1. tetragonal Nb4N5(100) grown on hexagonal Ru(10-10): r2SCAN+rVV10 work of separation W_sep 3.44 J m-2, minimum interfacial distance 2.01 Å, work function of the film minus that of the substrate -1.67 eV
2. orthorhombic SrCO3(001) grown on tetragonal Ba2PbO4(112): r2SCAN+rVV10 work of separation W_sep 0.869 J m-2, minimum interfacial distance 2.37 Å, interface dipole -1.33 eV
3. P63/mmc BN(0001) on Fd-3m Ge(111): r2SCAN+rVV10 work of separation W_sep 0.325 J m-2, minimum interfacial distance 3.18 Å, interface dipole -0.558 eV
4. orthorhombic SiSe2(010) grown on trigonal HfS2(0001): r2SCAN+rVV10 work of separation W_sep 0.179 J m-2, minimum interfacial distance 3.57 Å, interface dipole -0.119 eV
5. NaCl-type ThGe(100) grown on cubic AgSbF6(100): r2SCAN+rVV10 (remark: this method failed a lab check: work of separation) work of separation W_sep 1.19 J m-2
6. Pm-3m RuAl(100) on Fm-3m MgO(100), fit 2: r2SCAN+rVV10 (remark: this method failed a lab check: work of separation) work of separation W_sep 1.61 J m-2
7. monoclinic Ga2Se3(010) grown on cubic Ge(110): r2SCAN+rVV10 work of separation W_sep 1.40 J m-2, minimum interfacial distance 2.44 Å, interface dipole -0.409 eV
8. R-3m RbErS2(10-14) on Pm-3m BaSnO3(110): r2SCAN+rVV10 work of separation W_sep 0.846 J m-2, minimum interfacial distance 2.21 Å, interface dipole -0.114 eV
9. tetragonal TaO2(110) grown on tetragonal BaTe2(100): r2SCAN+rVV10 (remark: this method failed a lab check: work of separation) work of separation W_sep 1.27 J m-2
10. tetragonal Sn(100) grown on Td-WTe2(001): r2SCAN+rVV10 work of separation W_sep 0.431 J m-2, minimum interfacial distance 3.47 Å, work function of the film minus that of the substrate -0.590 eV
11. rhombohedral KLaO2(10-14) grown on rhombohedral Al2O3(11-23): r2SCAN+rVV10 work of separation W_sep 1.95 J m-2, minimum interfacial distance 1.75 Å, interface dipole -2.05 eV
12. cubic LiZn(100) grown on TiO2(100) [P4_2/mnm]: r2SCAN+rVV10 (remark: this method failed a lab check: work of separation) work of separation W_sep 1.17 J m-2
13. fcc Al(110) grown on cubic Mo3Ge(110): r2SCAN+rVV10 work of separation W_sep 4.57 J m-2, minimum interfacial distance 2.53 Å, work function of the film minus that of the substrate 0.383 eV
14. Pb(001) on MoC(10−10) (tungsten carbide structure): r2SCAN+rVV10 work of separation W_sep 1.54 J m-2, work of adhesion (capped at twice the metal surface energy) 0.933 J m-2, equilibrium contact angle 0 deg, film–substrate separation 2.18 Å
15. cubic LuMg(100) grown on tetragonal Ba2SnO4(001): r2SCAN+rVV10 (remark: this method failed a lab check: work of separation) work of separation W_sep 1.32 J m-2
16. Sr(111) deposited on TaN-terminated Ta2N(10−11) (ε-Fe2N type): r2SCAN+rVV10 work of separation W_sep 1.81 J m-2, work of adhesion (capped at twice the metal surface energy) 0.859 J m-2, equilibrium contact angle 0 deg, film–substrate separation 2.09 Å
17. trigonal InSiTe3(0001) grown on rhombohedral RbLuS2(0001): r2SCAN+rVV10 work of separation W_sep 0.306 J m-2, minimum interfacial distance 3.80 Å, interface dipole 2.89 eV
18. 1:2 ordered perovskite Ba3MgNb2O9(0001) grown on tetragonal SnO2(101): r2SCAN+rVV10 work of separation W_sep 1.34 J m-2, minimum interfacial distance 2.02 Å, interface dipole -2.53 eV
19. Fm-3m TiN(100) on I4/mmm WSi2(001): r2SCAN+rVV10 work of separation W_sep 1.62 J m-2, minimum interfacial distance 1.83 Å, work function of the film minus that of the substrate -1.80 eV
20. R-3 Pd20Te7(10-11) on Pmn21 Cu2MgSiS4(110), fit 2: r2SCAN+rVV10 (remark: this method failed a lab check: work of separation) work of separation W_sep 0.752 J m-2
21. C2/m CuAl(11-2) on P63/mmc Lu(10-11): r2SCAN+rVV10 work of separation W_sep 2.98 J m-2, minimum interfacial distance 2.68 Å, work function of the film minus that of the substrate 0.977 eV
22. orthorhombic Bi2SiO5(110) grown on chalcopyrite MgGeP2(110): r2SCAN+rVV10 work of separation W_sep 1.42 J m-2, minimum interfacial distance 1.87 Å, interface dipole -2.00 eV
23. hexagonal Dy(10-10) grown on orthorhombic InVO4(011): r2SCAN+rVV10 (remark: this method failed a lab check: work of separation) work of separation W_sep 4.09 J m-2
24. hexagonal TiSe(10-10) grown on hexagonal Pd2Si(10-10): r2SCAN+rVV10 work of separation W_sep 2.11 J m-2, minimum interfacial distance 2.53 Å, work function of the film minus that of the substrate -0.751 eV
25. hexagonal BeO(11-20) grown on rhombohedral MgPdF6(0001): r2SCAN+rVV10 work of separation W_sep 0.492 J m-2, minimum interfacial distance 1.72 Å, interface dipole -2.08 eV
26. Pm-3m TmAu(111) on F-43m CuI(111)A, fit 2: r2SCAN+rVV10 (remark: this method failed a lab check: work of separation) work of separation W_sep 1.66 J m-2
27. orthorhombic Ru2Si(010) grown on C15 HfMo2(110): r2SCAN+rVV10 work of separation W_sep 5.17 J m-2, minimum interfacial distance 2.42 Å, work function of the film minus that of the substrate 0.739 eV
28. Pnma GeS(001) on P21/c Ba3As14(010), fit 2: r2SCAN+rVV10 work of separation W_sep 0.429 J m-2, minimum interfacial distance 2.54 Å, interface dipole -0.100 eV
29. hexagonal Ti2AlC(0001) grown on trigonal BaSb2O6(10-11): r2SCAN+rVV10 (remark: this method failed a lab check: work of separation) work of separation W_sep 5.65 J m-2
30. cubic LaRu2(100) grown on hexagonal ZnO(11-20): r2SCAN+rVV10 (remark: this method failed a lab check: work of separation) work of separation W_sep 2.63 J m-2
31. rhombohedral KLuS2(0001) grown on hexagonal MoSe2(0001): r2SCAN+rVV10 work of separation W_sep 0.307 J m-2, minimum interfacial distance 3.28 Å, interface dipole -2.80 eV
32. trigonal Ti2O(01-11) grown on rhombohedral PdCoO2(01-12): r2SCAN+rVV10 work of separation W_sep 3.51 J m-2, minimum interfacial distance 1.88 Å, work function of the film minus that of the substrate -1.47 eV